{"compound": "Au8Ni4Ba", "space_group": "I4/mmm, tetragonal", "system": "neutral interstitial nickel, 26 atoms/cell", "method": "HSE06", "electronic DOS in a window of about ±0.4 eV centered on the Fermi energy [states/eV per atom]": 0.430}
{"compound": "Ga2Au2Y", "space_group": "P4/nmm, tetragonal", "system": "(100) surface, 6.4 Å slab", "method": "r2SCAN", "mean nearest-neighbour (NN) spacing [Å]": 2.676, "geometric slab thickness excluding atomic radii [Å]": 5.405, "shortest interatomic contact [Å]": 2.505}